Formula; Symmetry; Functional; ΔHf [eV per atom]
NbO2F; Imma; r²SCAN; -2.95